Within r2SCAN+rVV10, a Cl atom (in Cl3Hf; bonded to Hf; one of 3 alike) of the adsorbed product of the step N-H* + HfCl4 → N-HfCl3* + HCl on Si(100)-(2×1), with one NH2 and one H on each dimer, and every NH2 on the same side of the row (coverage 0.85 per nm²) (remark: the product may have lower forms) is found to have a bond length Cl-Hf of 2.41 Å and a height above the adsorbate-free surface's top heavy atom of 0.3 Å.
Within r2SCAN+rVV10, a Cl atom (in Cl3Hf; bonded to Hf; one of 3 alike) of the adsorbed product of the step HfCl4 → HfCl3* + Cl* on Al(111) (clean surface) (surface coverage 0.91 nm⁻²) (remark: the product may have lower forms) is found to have a bond length Cl-Hf of 2.33 Å and a height above the adsorbate-free surface's top heavy atom of 3.3 Å.
A Cl atom (in Cl2HHfO; bonded to Hf, and to Zr of the surface) of the adsorbed product of the step O-HfCl3* + H2O → O-HfCl2(OH)* + HCl (earlier: HfCl4 binds at O-H and loses Cl as HCl) on (-111)-oriented monoclinic ZrO2 after surface hydroxylation (4.5 × 10¹⁴ OH/cm² in bridging sites) (surface coverage 0.75 nm⁻²) was studied in r2SCAN+rVV10 (remark: the product may have lower forms), where its bond length Cl-Hf equals 2.51 Å, its bond length Cl-Zr (to the surface) equals 2.86 Å and its height above the adsorbate-free surface's top heavy atom equals 1.2 Å.
Within r2SCAN+rVV10, a Cl atom (bonded to Hf of the surface) of reacted Si(nPr)Cl3 (split into C3H7Cl2Si (on O) and Cl (on Hf)) on amorphous HfO2 surface with OH at an areal density of 6.7 nm⁻² (surface coverage 0.84 nm⁻²) (remark: one small patch, and a learned potential made the glass; other products may be lower) is found to have a bond length Cl-Hf (to the surface) of 2.52 Å and a height above the adsorbate-free surface's top heavy atom of 0.8 Å.